PdHF6 (space group #12) by PBEsol+DMFT => max. long-lived d moment (PM state) 0.586 μ_B, largest unscreened (instantaneous) d-shell local moment 1.326 μ_B
TlMo2O2Cl7 (space group #59), neutral Cl vacancy (site 1 of 3), 24 atoms per supercell by PBEsol+DMFT => max. long-lived d moment (PM state) 0.924 μ_B, largest unscreened (instantaneous) d-shell local moment 1.726 μ_B
Mg2Ir5CoB2 (space group P4/mbm), neutral Ir vacancy (4-fold site), 40-atom cell by PBEsol+DMFT => max. long-lived d moment (PM state) 1.638 μ_B, largest unscreened (instantaneous) d-shell local moment 1.939 μ_B
CoPt2Cu (space group #139) by PBEsol+DMFT => max. long-lived d moment (PM state) 1.739 μ_B, largest unscreened (instantaneous) d-shell local moment 1.961 μ_B
Mn2PtPd(110) (space group #47), film thickness 8.9 Å by PBEsol+DMFT (remark: not the ground state) => max. long-lived d moment (PM state) 4.092 μ_B, largest unscreened (instantaneous) d-shell local moment 4.164 μ_B
W2Mo(001) (space group #63), film thickness 4.5 Å by PBEsol+DMFT => max. long-lived d moment (PM state) 0.092 μ_B, largest unscreened (instantaneous) d-shell local moment 1.759 μ_B, mass enhancement factor 1.038
MnFeAl2 (space group Fm-3m), neutral Al vacancy, 32-atom cell by PBEsol+DMFT => max. long-lived d moment (PM state) 2.966 μ_B, largest unscreened (instantaneous) d-shell local moment 3.250 μ_B
Heusler TiCo2Al, Al-site In, 1 of 8 replaced by PBEsol+DMFT => max. long-lived d moment (PM state) 0.392 μ_B, largest unscreened (instantaneous) d-shell local moment 1.583 μ_B
Cs2CuMnCl6 (space group I4/mmm), (100) surface, 7.2 Å film by PBEsol+DMFT => max. long-lived d moment (PM state) 4.114 μ_B, largest unscreened (instantaneous) d-shell local moment 4.191 μ_B
LaRuGe3 (space group #107) by PBEsol+DMFT => max. long-lived d moment (PM state) 0.062 μ_B, largest unscreened (instantaneous) d-shell local moment 1.443 μ_B, mass enhancement factor 1.059
Nb4B2SnAs (space group P-6m2), V substituting for Nb (site 1 of 2), 1 in 16 by PBEsol+DMFT => max. long-lived d moment (PM state) 0.167 μ_B, largest unscreened (instantaneous) d-shell local moment 1.817 μ_B
ZrFeCo2 (space group C2/m), neutral Zr vacancy (20-fold site), 36-atom cell by PBEsol+DMFT => max. long-lived d moment (PM state) 1.897 μ_B, largest unscreened (instantaneous) d-shell local moment 2.412 μ_B
Fe7Ni2 (space group #164) by PBEsol+DMFT => max. long-lived d moment (PM state) 2.180 μ_B, largest unscreened (instantaneous) d-shell local moment 2.552 μ_B
HfTaFe4 (space group #216) by PBEsol+DMFT => max. long-lived d moment (PM state) 0.863 μ_B, largest unscreened (instantaneous) d-shell local moment 2.000 μ_B
Ir4Pt4CuNi5 (space group #2) by PBEsol+DMFT => max. long-lived d moment (PM state) 0.338 μ_B, largest unscreened (instantaneous) d-shell local moment 1.063 μ_B, mass enhancement factor 1.383
VMo4GeSi2(101) (space group #140), film thickness 6.5 Å by PBEsol+DMFT => max. long-lived d moment (PM state) 0.353 μ_B, largest unscreened (instantaneous) d-shell local moment 1.944 μ_B, mass enhancement factor 1.178
Fe4Pt5Ni (space group #123) by PBEsol+DMFT => max. long-lived d moment (PM state) 2.568 μ_B, largest unscreened (instantaneous) d-shell local moment 2.812 μ_B
Ba2ScFeO6 (space group Fm-3m), neutral Sc vacancy, 40-atom cell by PBEsol+DMFT (remark: not the ground state) => max. long-lived d moment (PM state) 2.789 μ_B, largest unscreened (instantaneous) d-shell local moment 3.085 μ_B
W2MoVTe8 (space group #44) by PBEsol+DMFT => max. long-lived d moment (PM state) 0.647 μ_B, largest unscreened (instantaneous) d-shell local moment 2.005 μ_B
CoNi5S8 (space group #119) by PBEsol+DMFT => max. long-lived d moment (PM state) 0.253 μ_B, largest unscreened (instantaneous) d-shell local moment 1.545 μ_B
TiW3 (space group Fm-3m), (110) surface, 4.4 Å film by PBEsol+DMFT => max. long-lived d moment (PM state) 0.144 μ_B, largest unscreened (instantaneous) d-shell local moment 1.594 μ_B, mass enhancement factor 1.054
LiTaCoAl (space group #216) by PBEsol+DMFT => max. long-lived d moment (PM state) 0.000 μ_B, largest unscreened (instantaneous) d-shell local moment 1.327 μ_B
VRhNiZn(110) (space group #99), film thickness 5.7 Å by PBEsol+DMFT => max. long-lived d moment (PM state) 0.466 μ_B, largest unscreened (instantaneous) d-shell local moment 1.992 μ_B, mass enhancement factor 1.366
LaPdGe2Si, (100)-oriented film, ~11 Å thick, indexed on the ordered crystal's axes, outermost La replaced by Pr by PBEsol+DMFT => max. long-lived d moment (PM state) 0.021 μ_B, largest unscreened (instantaneous) d-shell local moment 0.780 μ_B, mass enhancement factor 1.003
TaCrN(10-10) (space group #157), film thickness 13.1 Å by PBEsol+DMFT => max. long-lived d moment (PM state) 2.873 μ_B, largest unscreened (instantaneous) d-shell local moment 3.259 μ_B
TaNbIn (space group I4mm), (100) surface, 3.5 Å film by PBEsol+DMFT => max. long-lived d moment (PM state) 0.199 μ_B, largest unscreened (instantaneous) d-shell local moment 1.784 μ_B, mass enhancement factor 1.067
dimanganese arsenide(110) (space group #216), film thickness 7.7 Å by PBEsol+DMFT => max. long-lived d moment (PM state) 3.160 μ_B, largest unscreened (instantaneous) d-shell local moment 3.415 μ_B
vanadium disilicide (space group #153) by PBEsol+DMFT => max. long-lived d moment (PM state) 0.224 μ_B, largest unscreened (instantaneous) d-shell local moment 1.833 μ_B
Co2S25 (space group #1), closely spaced dopants by PBEsol+DMFT => max. long-lived d moment (PM state) 1.802 μ_B, largest unscreened (instantaneous) d-shell local moment 1.994 μ_B
Co4Zn(110) (space group #87), film thickness 11.8 Å by PBEsol+DMFT => max. long-lived d moment (PM state) 1.585 μ_B, largest unscreened (instantaneous) d-shell local moment 1.837 μ_B, mass enhancement factor 3.688
D022 NbPd3 (space group I4/mmm), Si substituting for Pd (site 2 of 2), 1 in 27 by PBEsol+DMFT => max. long-lived d moment (PM state) 0.242 μ_B, largest unscreened (instantaneous) d-shell local moment 1.790 μ_B
Nb2S5 (space group #15) by PBEsol+DMFT => max. long-lived d moment (PM state) 0.000 μ_B, largest unscreened (instantaneous) d-shell local moment 1.644 μ_B